DFT results

monoclinic P21/c ZrO2, in-plane lattice fixed to the polar phase's (101) plane at +3% biaxial strain, most stable orientation of this phase
functional: r2SCAN
remark: not checked against measurements
relative energy with respect to the ferroelectric Pca2_1 film: -56.1 meV per formula unit